Simulation summary

With PBEsol + Boltzmann transport with a constant mean free path, we obtain for Ta2Be17 in R-3m (r2SCAN structure) (remark: the same calculation in r2SCAN missed its lab check) a normal Hall coefficient at 295 K (low field along a, negative for n-type conduction) of 4.07 ×10⁻¹⁰ m³/C, a low-field ordinary Hall coeff. (295 K, B ∥ c, n-type negative) of 0.716 ×10⁻¹⁰ m³/C and an orientation-averaged normal Hall coefficient at 295 K (low field, negative for n-type conduction) of 2.95 ×10⁻¹⁰ m³/C. Calculations on orthorhombic Mg$_2$Au in Pnma (r2SCAN structure, axes b < a < c) with HSE06 + Boltzmann transport with a constant mean free path (remark: the same calculation in r2SCAN missed its lab check; a component's sign depends on the scattering that is assumed) yield a normal Hall coefficient at 295 K (low field along a, negative for n-type conduction) of 0.179 ×10⁻¹⁰ m³/C, a weak-field ordinary Hall coefficient at 295 K with the magnetic field along the b axis of -0.039 ×10⁻¹⁰ m³/C, a low-field ordinary Hall coeff. (295 K, B ∥ c, n-type negative) of 1.02 ×10⁻¹⁰ m³/C and an orientation-averaged normal Hall coefficient at 295 K (low field, negative for n-type conduction) of 0.388 ×10⁻¹⁰ m³/C. Calculations on LaPdPb in P-62m (r2SCAN structure) with LAK + Boltzmann transport with a constant mean free path (remark: the same calculation in r2SCAN missed its lab check; so anisotropic that a polycrystal's value can lie far from the mean) yield a normal Hall coefficient at 295 K (low field along a, negative for n-type conduction) of 5.23 ×10⁻¹⁰ m³/C, a low-field ordinary Hall coeff. (295 K, B ∥ c, n-type negative) of -23.5 ×10⁻¹⁰ m³/C and an orientation-averaged normal Hall coefficient at 295 K (low field, negative for n-type conduction) of -4.33 ×10⁻¹⁰ m³/C. With r2SCAN + Boltzmann transport with a constant mean free path, we obtain for orthorhombic CaGe in Cmcm (r2SCAN structure, axes c < a < b) (remark: this method missed its lab check; the mean Hall coefficient's sign depends on the scattering that is assumed; the bands' parts of the mean Hall coefficient nearly cancel, so unequal scattering could change even its sign; so anisotropic that a polycrystal's value can lie far from the mean) a normal Hall coefficient at 295 K (low field along a, negative for n-type conduction) of -12.1 ×10⁻¹⁰ m³/C, a weak-field ordinary Hall coefficient at 295 K with the magnetic field along the b axis of 5.48 ×10⁻¹⁰ m³/C, a low-field ordinary Hall coeff. (295 K, B ∥ c, n-type negative) of -3.12 ×10⁻¹⁰ m³/C and an orientation-averaged normal Hall coefficient at 295 K (low field, negative for n-type conduction) of -3.25 ×10⁻¹⁰ m³/C. Calculations on rock-salt HfN in Fm-3m (r2SCAN structure) with r2SCAN + Boltzmann transport with a constant mean free path (remark: this method missed its lab check) yield an ordinary R$_H$ at 295 K (low-field limit, negative if electron-like) of -1.18 ×10⁻¹⁰ m³/C. Calculations on hexagonal ZrAuGa in P$\bar{6}$m2 (r2SCAN structure) with PBEsol + Boltzmann transport with a constant relaxation time (remark: the same calculation in r2SCAN missed its lab check on Hall coefficients for a constant mean free path; the mean Hall coefficient's sign depends on the scattering that is assumed) yield a normal Hall coefficient at 295 K (low field along a, negative for n-type conduction) of 13.6 ×10⁻¹⁰ m³/C, a low-field ordinary Hall coeff. (295 K, B ∥ c, n-type negative) of 35.1 ×10⁻¹⁰ m³/C and an orientation-averaged normal Hall coefficient at 295 K (low field, negative for n-type conduction) of 20.7 ×10⁻¹⁰ m³/C. With r2SCAN + Boltzmann transport with a constant relaxation time, we obtain for Mn5Si3-type Y$_5$Si$_3$ (r2SCAN structure) (remark: this method missed its lab check on Hall coefficients for a constant mean free path) a normal Hall coefficient at 295 K (low field along a, negative for n-type conduction) of -17.3 ×10⁻¹⁰ m³/C, a low-field ordinary Hall coeff. (295 K, B ∥ c, n-type negative) of -32.1 ×10⁻¹⁰ m³/C and an orientation-averaged normal Hall coefficient at 295 K (low field, negative for n-type conduction) of -22.2 ×10⁻¹⁰ m³/C. With LAK + Boltzmann transport with a constant mean free path, we obtain for LuPdAl in P-62m (r2SCAN structure) (remark: the same calculation in r2SCAN missed its lab check; so anisotropic that a polycrystal's value can lie far from the mean) a normal Hall coefficient at 295 K (low field along a, negative for n-type conduction) of 0.603 ×10⁻¹⁰ m³/C, a low-field ordinary Hall coeff. (295 K, B ∥ c, n-type negative) of 0.443 ×10⁻¹⁰ m³/C and an orientation-averaged normal Hall coefficient at 295 K (low field, negative for n-type conduction) of 0.550 ×10⁻¹⁰ m³/C. Calculations on orthorhombic CaPtGa in Pnma (r2SCAN structure, axes b < a < c) with r2SCAN + SOC + Boltzmann transport with a constant mean free path (remark: the same calculation in r2SCAN missed its lab check; the mean Hall coefficient's sign depends on the scattering that is assumed; so anisotropic that a polycrystal's value can lie far from the mean) yield a normal Hall coefficient at 295 K (low field along a, negative for n-type conduction) of -0.201 ×10⁻¹⁰ m³/C, a weak-field ordinary Hall coefficient at 295 K with the magnetic field along the b axis of -3.55 ×10⁻¹⁰ m³/C, a low-field ordinary Hall coeff. (295 K, B ∥ c, n-type negative) of -0.398 ×10⁻¹⁰ m³/C and an orientation-averaged normal Hall coefficient at 295 K (low field, negative for n-type conduction) of -1.38 ×10⁻¹⁰ m³/C. With r2SCAN + Boltzmann transport with a constant mean free path, we obtain for orthorhombic LiSrGe$_2$ in Pnma (r2SCAN structure, axes b < a < c) (remark: this method missed its lab check; a component's sign depends on the scattering that is assumed; so anisotropic that a polycrystal's value can lie far from the mean) a normal Hall coefficient at 295 K (low field along a, negative for n-type conduction) of -5.90 ×10⁻¹⁰ m³/C, a weak-field ordinary Hall coefficient at 295 K with the magnetic field along the b axis of -7.37 ×10⁻¹⁰ m³/C, a low-field ordinary Hall coeff. (295 K, B ∥ c, n-type negative) of -0.743 ×10⁻¹⁰ m³/C and an orientation-averaged normal Hall coefficient at 295 K (low field, negative for n-type conduction) of -4.67 ×10⁻¹⁰ m³/C. With LAK + Boltzmann transport with a constant mean free path, we obtain for filled skutterudite Co$_4$SnSb$_{12}$ (r2SCAN structure) (remark: the same calculation in r2SCAN missed its lab check) an ordinary R$_H$ at 295 K (low-field limit, negative if electron-like) of -4.04 ×10⁻¹⁰ m³/C. Calculations on C40 tantalum disilicide (r2SCAN structure) with r2SCAN + SOC + Boltzmann transport with a constant relaxation time (remark: the same calculation in r2SCAN missed its lab check on Hall coefficients for a constant mean free path; the mean Hall coefficient's sign depends on the scattering that is assumed) yield a normal Hall coefficient at 295 K (low field along a, negative for n-type conduction) of -1.79 ×10⁻¹⁰ m³/C, a low-field ordinary Hall coeff. (295 K, B ∥ c, n-type negative) of 2.61 ×10⁻¹⁰ m³/C and an orientation-averaged normal Hall coefficient at 295 K (low field, negative for n-type conduction) of -0.325 ×10⁻¹⁰ m³/C. Calculations on tetragonal HfAg in P4/nmm (r2SCAN structure) with PBEsol + Boltzmann transport with a constant mean free path (remark: the same calculation in r2SCAN missed its lab check; a component's sign depends on the scattering that is assumed) yield a normal Hall coefficient at 295 K (low field along a, negative for n-type conduction) of 1.58 ×10⁻¹⁰ m³/C, a low-field ordinary Hall coeff. (295 K, B ∥ c, n-type negative) of -0.244 ×10⁻¹⁰ m³/C and an orientation-averaged normal Hall coefficient at 295 K (low field, negative for n-type conduction) of 0.975 ×10⁻¹⁰ m³/C. With r2SCAN + SOC + Boltzmann transport with a constant mean free path, we obtain for cubic ZrRu$_3$C in Pm$\bar{3}$m (r2SCAN structure) (remark: the same calculation in r2SCAN missed its lab check; the mean Hall coefficient's sign depends on the scattering that is assumed) an ordinary R$_H$ at 295 K (low-field limit, negative if electron-like) of -0.257 ×10⁻¹⁰ m³/C. Calculations on YNi2Al3 in P6/mmm (r2SCAN structure) with HSE06 + Boltzmann transport with a constant mean free path (remark: the same calculation in r2SCAN missed its lab check; the mean Hall coefficient's sign depends on the scattering that is assumed) yield a normal Hall coefficient at 295 K (low field along a, negative for n-type conduction) of 2.31 ×10⁻¹⁰ m³/C, a low-field ordinary Hall coeff. (295 K, B ∥ c, n-type negative) of -9.64 ×10⁻¹⁰ m³/C and an orientation-averaged normal Hall coefficient at 295 K (low field, negative for n-type conduction) of -1.67 ×10⁻¹⁰ m³/C. Calculations on trigonal Ba$_7$Al$_{13}$ in P$\bar{3}$m1 (r2SCAN structure) with r2SCAN + SOC + Boltzmann transport with a constant mean free path (remark: the same calculation in r2SCAN missed its lab check; a component's sign depends on the scattering that is assumed; so anisotropic that a polycrystal's value can lie far from the mean) yield a normal Hall coefficient at 295 K (low field along a, negative for n-type conduction) of 8.10 ×10⁻¹⁰ m³/C, a low-field ordinary Hall coeff. (295 K, B ∥ c, n-type negative) of 1.55 ×10⁻¹⁰ m³/C and an orientation-averaged normal Hall coefficient at 295 K (low field, negative for n-type conduction) of 5.92 ×10⁻¹⁰ m³/C. Calculations on orthorhombic Pt$_5$Al$_3$ in Pbam (r2SCAN structure, axes c < a < b) with r2SCAN + Boltzmann transport with a constant mean free path (remark: this method missed its lab check) yield a normal Hall coefficient at 295 K (low field along a, negative for n-type conduction) of -8.48 ×10⁻¹⁰ m³/C, a weak-field ordinary Hall coefficient at 295 K with the magnetic field along the b axis of -4.95 ×10⁻¹⁰ m³/C, a low-field ordinary Hall coeff. (295 K, B ∥ c, n-type negative) of -3.42 ×10⁻¹⁰ m³/C and an orientation-averaged normal Hall coefficient at 295 K (low field, negative for n-type conduction) of -5.62 ×10⁻¹⁰ m³/C. With PBEsol + Boltzmann transport with electron-phonon scattering, we obtain for tetragonal tungsten silicide in I4/mmm (remark: the same calculation in r2SCAN missed its lab check on Hall coefficients for a constant mean free path) a normal Hall coefficient at 295 K (low field along a, negative for n-type conduction) of -2.91 ×10⁻¹⁰ m³/C, a low-field ordinary Hall coeff. (295 K, B ∥ c, n-type negative) of 37.6 ×10⁻¹⁰ m³/C, an orientation-averaged normal Hall coefficient at 295 K (low field, negative for n-type conduction) of 10.6 ×10⁻¹⁰ m³/C and a 295 K Hall mobility calculated from directional means (phonon scattering only) of 96 cm² V⁻¹ s⁻¹. Calculations on K4Au7Ge2 in R-3m (r2SCAN structure) with r2SCAN + SOC + Boltzmann transport with a constant mean free path (remark: the same calculation in r2SCAN missed its lab check) yield a normal Hall coefficient at 295 K (low field along a, negative for n-type conduction) of -1.26 ×10⁻¹⁰ m³/C, a low-field ordinary Hall coeff. (295 K, B ∥ c, n-type negative) of -29.4 ×10⁻¹⁰ m³/C and an orientation-averaged normal Hall coefficient at 295 K (low field, negative for n-type conduction) of -10.6 ×10⁻¹⁰ m³/C. With PBEsol + Boltzmann transport with a constant relaxation time, we obtain for monoclinic La$_2$AuP$_2$O in C2/m (r2SCAN structure, axes b < c < a) (remark: the same calculation in r2SCAN missed its lab check on Hall coefficients for a constant mean free path; its Fermi surface is small, so slight doping could change this greatly; it has a gap, or nearly one, in some functional, so may be no metal; a component's sign depends on the scattering that is assumed; so anisotropic that a polycrystal's value can lie far from the mean) an orientation-averaged normal Hall coefficient at 295 K (low field, negative for n-type conduction) of -47.7 ×10⁻¹⁰ m³/C. With HSE06 + Boltzmann transport with a constant relaxation time, we obtain for hexagonal HfRe$_2$ in P6$_3$/mmc (r2SCAN structure) (remark: the same calculation in r2SCAN missed its lab check on Hall coefficients for a constant mean free path) a normal Hall coefficient at 295 K (low field along a, negative for n-type conduction) of -1.29 ×10⁻¹⁰ m³/C, a low-field ordinary Hall coeff. (295 K, B ∥ c, n-type negative) of 5.35 ×10⁻¹⁰ m³/C and an orientation-averaged normal Hall coefficient at 295 K (low field, negative for n-type conduction) of 0.924 ×10⁻¹⁰ m³/C. Calculations on monoclinic Li$_4$Ba$_3$Sn$_8$ in C2/m (r2SCAN structure, axes b < c < a) with r2SCAN + Boltzmann transport with a constant mean free path (remark: this method missed its lab check; a component's sign depends on the scattering that is assumed; so anisotropic that a polycrystal's value can lie far from the mean) yield an orientation-averaged normal Hall coefficient at 295 K (low field, negative for n-type conduction) of -37.9 ×10⁻¹⁰ m³/C. With r2SCAN + Boltzmann transport with a constant relaxation time, we obtain for ScAg2 in I4/mmm (r2SCAN structure) (remark: this method missed its lab check on Hall coefficients for a constant mean free path; the mean Hall coefficient's sign depends on the scattering that is assumed) a normal Hall coefficient at 295 K (low field along a, negative for n-type conduction) of -3.17 ×10⁻¹⁰ m³/C, a low-field ordinary Hall coeff. (295 K, B ∥ c, n-type negative) of 1.28 ×10⁻¹⁰ m³/C and an orientation-averaged normal Hall coefficient at 295 K (low field, negative for n-type conduction) of -1.69 ×10⁻¹⁰ m³/C. Calculations on Hg in P6/mmm (r2SCAN structure) with PBEsol + Boltzmann transport with a constant mean free path (remark: the same calculation in r2SCAN missed its lab check; the lattice has imaginary phonons at 295 K in one or more functionals) yield a normal Hall coefficient at 295 K (low field along a, negative for n-type conduction) of -11.3 ×10⁻¹⁰ m³/C, a low-field ordinary Hall coeff. (295 K, B ∥ c, n-type negative) of -9.52 ×10⁻¹⁰ m³/C and an orientation-averaged normal Hall coefficient at 295 K (low field, negative for n-type conduction) of -10.7 ×10⁻¹⁰ m³/C. With HSE06 + Boltzmann transport with a constant mean free path, we obtain for hexagonal Ta$_5$Ge$_3$B in P6$_3$/mcm (r2SCAN structure) (remark: the same calculation in r2SCAN missed its lab check; a component's sign depends on the scattering that is assumed) a normal Hall coefficient at 295 K (low field along a, negative for n-type conduction) of -1.57 ×10⁻¹⁰ m³/C, a low-field ordinary Hall coeff. (295 K, B ∥ c, n-type negative) of 1.97 ×10⁻¹⁰ m³/C and an orientation-averaged normal Hall coefficient at 295 K (low field, negative for n-type conduction) of -0.392 ×10⁻¹⁰ m³/C. Calculations on orthorhombic TaPd$_2$ in Immm (r2SCAN structure, axes a < b < c) with PBEsol + Boltzmann transport with a constant mean free path (remark: the same calculation in r2SCAN missed its lab check; the mean Hall coefficient's sign depends on the scattering that is assumed; so anisotropic that a polycrystal's value can lie far from the mean) yield a normal Hall coefficient at 295 K (low field along a, negative for n-type conduction) of 0.443 ×10⁻¹⁰ m³/C, a weak-field ordinary Hall coefficient at 295 K with the magnetic field along the b axis of -1.82 ×10⁻¹⁰ m³/C, a low-field ordinary Hall coeff. (295 K, B ∥ c, n-type negative) of 0.202 ×10⁻¹⁰ m³/C and an orientation-averaged normal Hall coefficient at 295 K (low field, negative for n-type conduction) of -0.391 ×10⁻¹⁰ m³/C. Calculations on LaNiSi in I41md (r2SCAN structure) with r2SCAN + SOC + Boltzmann transport with a constant relaxation time (remark: the same calculation in r2SCAN missed its lab check on Hall coefficients for a constant mean free path; a component's sign depends on the scattering that is assumed) yield a normal Hall coefficient at 295 K (low field along a, negative for n-type conduction) of 5.14 ×10⁻¹⁰ m³/C, a low-field ordinary Hall coeff. (295 K, B ∥ c, n-type negative) of -0.186 ×10⁻¹⁰ m³/C and an orientation-averaged normal Hall coefficient at 295 K (low field, negative for n-type conduction) of 3.37 ×10⁻¹⁰ m³/C. Calculations on ZrCu in P21/m (r2SCAN structure, axes a < b < c) with r2SCAN + SOC + Boltzmann transport with a constant relaxation time (remark: the same calculation in r2SCAN missed its lab check on Hall coefficients for a constant mean free path; the lattice has imaginary phonons at 295 K in one or more functionals; the mean Hall coefficient's sign depends on the scattering that is assumed) yield an orientation-averaged normal Hall coefficient at 295 K (low field, negative for n-type conduction) of -0.549 ×10⁻¹⁰ m³/C. With r2SCAN + Boltzmann transport with a constant mean free path, we obtain for orthorhombic CuS in Cmcm (r2SCAN structure, axes a < b < c) (remark: this method missed its lab check; so anisotropic that a polycrystal's value can lie far from the mean) a normal Hall coefficient at 295 K (low field along a, negative for n-type conduction) of 3.53 ×10⁻¹⁰ m³/C, a weak-field ordinary Hall coefficient at 295 K with the magnetic field along the b axis of 4.18 ×10⁻¹⁰ m³/C, a low-field ordinary Hall coeff. (295 K, B ∥ c, n-type negative) of 6.53 ×10⁻¹⁰ m³/C and an orientation-averaged normal Hall coefficient at 295 K (low field, negative for n-type conduction) of 4.75 ×10⁻¹⁰ m³/C. Calculations on LuNi4As2 in P42/mnm (r2SCAN structure) with r2SCAN + Boltzmann transport with a constant relaxation time (remark: this method missed its lab check on Hall coefficients for a constant mean free path; the mean Hall coefficient's sign depends on the scattering that is assumed; so anisotropic that a polycrystal's value can lie far from the mean) yield a normal Hall coefficient at 295 K (low field along a, negative for n-type conduction) of 0.939 ×10⁻¹⁰ m³/C, a low-field ordinary Hall coeff. (295 K, B ∥ c, n-type negative) of 6.18 ×10⁻¹⁰ m³/C and an orientation-averaged normal Hall coefficient at 295 K (low field, negative for n-type conduction) of 2.69 ×10⁻¹⁰ m³/C. Calculations on orthorhombic Ca$_2$Pd$_2$Ag in Immm (r2SCAN structure, axes a < b < c) with PBEsol + Boltzmann transport with a constant mean free path (remark: the same calculation in r2SCAN missed its lab check) yield a normal Hall coefficient at 295 K (low field along a, negative for n-type conduction) of -2.85 ×10⁻¹⁰ m³/C, a weak-field ordinary Hall coefficient at 295 K with the magnetic field along the b axis of -4.53 ×10⁻¹⁰ m³/C, a low-field ordinary Hall coeff. (295 K, B ∥ c, n-type negative) of -1.94 ×10⁻¹⁰ m³/C and an orientation-averaged normal Hall coefficient at 295 K (low field, negative for n-type conduction) of -3.11 ×10⁻¹⁰ m³/C. Calculations on IrSn4 in Ccce (r2SCAN structure, axes c < a < b) with PBEsol + Boltzmann transport with a constant relaxation time (remark: the same calculation in r2SCAN missed its lab check on Hall coefficients for a constant mean free path) yield a normal Hall coefficient at 295 K (low field along a, negative for n-type conduction) of 3.86 ×10⁻¹⁰ m³/C, a weak-field ordinary Hall coefficient at 295 K with the magnetic field along the b axis of 6.74 ×10⁻¹⁰ m³/C, a low-field ordinary Hall coeff. (295 K, B ∥ c, n-type negative) of 5.56 ×10⁻¹⁰ m³/C and an orientation-averaged normal Hall coefficient at 295 K (low field, negative for n-type conduction) of 5.38 ×10⁻¹⁰ m³/C.